crystal	space group	functional	bulk modulus [GPa]
CsRb₂Au₃Sb₂	#166	DFT-HSE06	17